First-principles data

r2SCAN+rVV10 run on stannite-type Cu2ZnGeS4 finished: volume per atom = 18.3 A^3/atom